Crystal  Space group  Case  Functional  Remark  Result  measured
Nb2AsP  Pmm2  -  PET-OMAD-S (machine-learned potential)  without LO-TO splitting  highest zone-center phonon 363 cm-1  -
lithium metagermanate  Cmc2_1, orthorhombic  (100) slab, 14.5 Å film  MACE-MPA-0 (machine-learned potential)  -  surface energy 0.61 J/m2  -
In3Sb3SeS5Te3  -  2D slab  DFT-LDA  doubtful  ionization potential 6.08 eV  -
rutile tin dioxide  P4_2/mnm, tetragonal  (001) slab, 4.8 Å film  PBE0@PBE  -  computed smallest direct gap 3.048 eV  bulk SnO2 (tetragonal, P42/mnm): band gap 3.6 eV
orthorhombic BaBr2  Pnma  (001) surface, 14.8 Å film  PBE0@PBE  -  electron affinity 1.23 eV  -
iron monoboride  Cmcm, orthorhombic  (001) slab, 8.9 Å film  DFT (PBEsol)  -  mean distance to the nearest neighbour 1.934 Å; distance between the film's outermost nuclei 7.315 Å; shortest distance between two atoms 1.782 Å  -
HfZr2N3  Immm, orthorhombic  -  DFT (PBE)  -  lattice constant a 3.236 Å; lattice constant b 4.574 Å; lattice constant c 9.722 Å; density 9.302 g/cm³; mean distance to the nearest neighbour 2.270 Å; shortest distance between two atoms 2.253 Å  -
NbWS3Se  P3m1, trigonal  W(Se)[0] defect, 24-atom cell  rev-vdW-DF2  -  mean outward shift of the defect site's first shell of neighbours -0.267 Å; largest shift of a host atom 0.320 Å  -
In2NP  R3m  (11-20) surface, 5.7 Å film  r2SCAN meta-GGA  doubtful: it includes the strain energy of another functional's geometry  surface energy 0.74 J/m2  -
Ga2Al2Sb3As  Fmm2, orthorhombic  -  PBEsol+D3(BJ)  doubtful: the gap is so narrow that the bands may be inverted  electron effective mass 0.11 m_e  -
orthorhombic MgSiN2  Pna21  O substituting for N (site 1 of 2), 1 in 16  DFT-LDA  doubtful: it includes the strain energy of another functional's geometry  substitution energy 0.76 eV  -
Sc2AlN3  P-3m1, trigonal  C(N) defect (next to 3 Al and 3 Sc), 1 in 12  SevenNet-0+D3(BJ) (machine-learned potential)  -  substitution energy 3.28 eV  -
ScInN2  P4/mmm, tetragonal  (110) slab, 9.2 Å film  DFT (PBE)  -  surface energy 0.86 J/m2  -
GaAlP2  R3m, rhombohedral  Ga(Al)[0] defect, 28-atom cell, from the pure elements  DFT (PBEsol)  -  formation energy 0.34 eV  -
TiSnO4  P6_3mc, hexagonal  -  MACE-MPA-0 (machine-learned potential)  -  volume 27.4 Å³/atom  -
rutile vanadium dioxide  -  (001) slab, 7.1 Å film  optB86b-vdW+U  doubtful  ionization potential 5.54 eV  -
alpha-Sr2VO4  I4/mmm  (001) surface, 6.3 Å film  AM05  -  work function 1.18 eV  -
MoPtS3Se  Pm, monoclinic  2D slab, 1 layer  optB88-vdW  -  largest spin moment on one atom 0.000 μB  -
Ge5Si  Imm2  (010) surface, 18.2 Å film, hydrogen-capped  HSE06@PBE  -  ionization potential 4.66 eV  -
Sn4S3Se5  Pm  -  PBE+D3(BJ)  -  lattice constant a 5.944 Å; lattice constant b 3.772 Å; lattice constant c 13.05 Å; density 5.483 g/cm³; mean distance to the nearest neighbour 2.652 Å; β of the conventional cell 90.37 °  -
cuprite (cuprous oxide)  -  Ni(Cu) defect, 1 in 16  DFT (PBEsol)  -  substitution energy 0.52 eV  -
hexagonal close-packed strontium  -  -  DFT (PBEsol)  -  lattice constant a 4.181 Å; lattice constant c 6.912 Å; density 2.780 g/cm³; mean distance to the nearest neighbour 4.181 Å; mean distance from Sr to its 12 nearest neighbours 4.199 Å  a = 4.32, c = 7.06 Å (β, hcp), density 2.55 g/cm³ (hcp, 521 K, X-ray)
Mg6SiSn2  Immm, orthorhombic  (001) slab, 21.0 Å film  HSE06 hybrid DFT  -  electron affinity 3.68 eV  -
rhombohedral bismuth  -  (0001) slab, 7.8 Å film  DFT-LDA  doubtful  work function 4.39 eV  Bi (α-As type, R-3m): work function 4.3 eV
Ta4Co8AlAg3  I4/mmm  -  PET-OMat-S (machine-learned potential)  -  shear modulus (Hill average) 73.54 GPa; Young's modulus (Hill average) 195.9 GPa; highest zone-centre vibration of the computed cell 349.7 cm⁻¹; energy of mixing from TaCo2Ag and TaCo2Al in the P4/mmm structure -9.259 meV/atom  -
AgSbTe2  R-3m  (11-20) surface, 6.4 Å film  DFT (PBEsol)  -  density of states within about 0.2 eV of the Fermi level 0.442 states/eV per atom  -
Zn5S2Se2Te  Imm2  -  MACE-MPA-0 (machine-learned potential)  -  volume 23.4 Å³/atom  -
PbCdSeS  I-4m2, tetragonal  -  DFT-LDA  doubtful: the cell and its end members may not have kept one structure  energy of mixing from PbCdS2 and PbCdSe2 in the P4/mmm structure 7.793 meV/atom  -
fcc ruthenium  -  (001) slab, 5.6 Å film  DFT-LDA  doubtful: it includes the strain energy of another functional's geometry  surface energy 3.83 J/m2  -
GeSi2N4  Pm, monoclinic  In(Ge) defect (site 2 of 2), 1 in 4  DFT (PBEsol)  -  substitution energy 3.84 eV  -
MgAg2  C2/m, monoclinic  (110) slab, 8.9 Å film  DFT-LDA  doubtful: it includes the strain energy of another functional's geometry  surface energy 1.13 J/m2  -
Si2N2O  Cmc21  (010) surface, 8.3 Å film  MACE-MPA-0 (machine-learned potential)  -  surface energy 1.96 J/m2  -